First-principles data

Formula	Symmetry	Theory	Result
BiFe2SnO6	P1, No. 1	r2SCAN+U	shortest Fe–O distance 1.95 Å; shortest Sn–O distance 2.06 Å; shortest Bi–O distance 2.30 Å
La5AgSi3	P-62m, No. 189	r²SCAN	minimum Ag–Ag interatomic distance 2.85 Å; shortest La–Ag distance 3.11 Å; shortest La–Si distance 3.12 Å; minimum La–La interatomic distance 3.15 Å
Rb2LiCaCl5	Cmc21, No. 36	r2SCAN+rVV10	shortest Li–Cl distance 2.27 Å; shortest Ca–Cl distance 2.66 Å; shortest Rb–Cl distance 3.16 Å
BaCoGe	C2/m	r²SCAN	shortest Co–Ge distance 2.32 Å; shortest Ba–Co distance 3.10 Å
Pt2AlSn4	R-3m	r²SCAN	shortest Pt–Al distance 2.51 Å; shortest Pt–Sn distance 2.75 Å
Ta4Fe2C	Fd-3m, No. 227	r²SCAN	shortest Ta–C distance 2.19 Å; shortest Ta–Fe distance 2.53 Å
Rb2CuFeSe4	Fddd, No. 70	r2SCAN+rVV10	shortest Fe–Se distance 2.31 Å; shortest Cu–Se distance 2.38 Å; shortest Rb–Se distance 3.43 Å
C4H9Cl2N3Pt	C2/c, No. 15	r2SCAN+rVV10	shortest N–H distance 1.02 Å; shortest C–H distance 1.09 Å; shortest C–N distance 1.29 Å; shortest Pt–N distance 1.96 Å; shortest H–Cl distance 2.21 Å; shortest Pt–Cl distance 2.33 Å